First-principles data

Formula	Space group	Case	Method	Remark	Result
ZnSn4	Ccce	-	SG4	-	calculated energy band gap 0.00 eV
La2ScTiO6	P21/c, no. 14	-	DFT (PBEsol)	-	magnetization M 0.09 μ_B/atom
In2HgTe2	P-1	-	DFT (PBEsol)	-	D(E) averaged from about 0.4 eV below to about 0.4 eV above EF 0.357 states/eV per atom
IrPTe	Pca21, no. 29	(010) surface plane, film thickness 12.1 Å	SCAN+rVV10	-	ionization potential (IP) 5.20 eV
gamma-GeSe	P63mc, no. 186	tin incorporated on the germanium sublattice (Sn_Ge) (site 1 of 2), sublattice concentration 1/16	r2SCAN+rVV10	-	calculated energy gap between occupied and unoccupied states 0.155 eV
K3Ta2NbO9	Cmmm, no. 65	neutral tantalum monovacancy (V_Ta), 30 atoms per supercell	PBEsol+SOC	-	net spin magnetic moment per cell 4.992 μB; highest spin moment of any atom 0.834 μB; maximum absolute m_orb over all atomic sites 0.014 μB
ordered Sc0.4In0.2Al0.4N	Imm2, no. 44	(010) surface plane, film thickness 8.8 Å	HSE12	-	calculated energy band gap 3.14 eV
Sr2Zn4Ga3Ge	C222, no. 21	neutral zinc monovacancy (V_Zn) (site 2 of 3), 30 atoms per supercell	r2SCAN+SOC	-	D(E) averaged from about 0.4 eV below to about 0.4 eV above EF 0.372 states/eV per atom
Cr3Mn4	I4/mmm	-	HSE06 hybrid DFT	-	calculated energy band gap 0.00 eV
Sc3ZnAl3Ge2	P31m, no. 157	neutral germanium monovacancy (V_Ge), 27 atoms per supercell	EV93	-	D(E) averaged from about 0.4 eV below to about 0.4 eV above EF 0.536 states/eV per atom
Hf2VPtN	P4/mmm, no. 123	neutral platinum monovacancy (v_Pt), 30 atoms per supercell, pure elements as reference	DFT (PBEsol)	doubtful	formation enthalpy 4.33 eV
In5AlAsP5	R3, no. 146	-	r2SCAN meta-GGA	-	CBM effective mass 0.10 m0
Mg2SnSiN4	P21	C substituting for N (site 4 of 4), 1 in 16	r2SCAN+D3(BJ)	-	net spin magnetic moment per cell 1 μB; highest spin moment of any atom 0.450 μB
CuGa4AlO8	F-43m	-	HSEsol	-	D(E) averaged from about 0.4 eV below to about 0.4 eV above EF 0.034 states/eV per atom
RuB	P-6m2	Ag substituting for Ru, 1 in 18	r2SCAN+rVV10	doubtful	substitutional energy 3.75 eV
ZrTi2Nb6	C2/m	(110) surface, 8.3 Å film	HSE06 hybrid DFT	-	calculated energy band gap 0.00 eV
MgCd4Zn3S8	Cm	-	DFT (PBEsol)	-	bulk modulus B 65 GPa
LaSb	P4/mmm, no. 123	(110) surface plane, film thickness 17.5 Å	DFT (PBEsol)	doubtful	electron work function 3.52 eV
MgScPt4Si2	Amm2, no. 38	-	optB88-vdW	-	D(E) averaged from about 0.4 eV below to about 0.4 eV above EF 0.306 states/eV per atom
Tl2ReCl6	Fm-3m	(111) surface, 5.6 Å film	BLYP	not the ground state	magnetization M 0.33 μ_B/atom
GaAl2N3	P4/nmm, no. 129	neutral gallium monovacancy (V_Ga), 48 atoms per supercell, pure elements as reference	DFT (PBEsol)	-	formation enthalpy 4.66 eV
FePd2Cu	P4/mmm, no. 123	(110) surface plane, film thickness 3.8 Å	HSE06 hybrid DFT	-	calculated energy band gap 0.00 eV
LiSrAs	Pnma, no. 62	(010) surface plane, film thickness 11.2 Å	HSE06 hybrid DFT	-	ionization potential (IP) 3.29 eV
Ba4Ca8AlPb3	Cm, no. 8	-	PET-OMat-S (machine-learned potential)	-	transverse wave speed cT in a polycrystalline solid 1.735 km s⁻¹; Debye temperature (elastic) 166.8 K